Calculated properties

Within PET-OMAD-S (machine-learned potential), a neutral O vacancy (site 3 of 12) in MoO3 (P1) (32-atom cell, Mo-rich) is found to have a formation energy of 0.57 eV.
Within HSE06, Te substituting for Cl in FrCdCl₃ (P6₃/mmc) (1 in 18) (remark: doubtful: it includes the strain energy of another functional's geometry) is found to have an energy of substitution of 2.78 eV.
Within r2SCAN, WTi₂VC₄ (C2/m) is found to have a min. internuclear distance of 2.118 angstrom.
Within HSE06, SrAgZn (P6̄2m) is found to have a theoretical bandgap energy of 0.00 eV.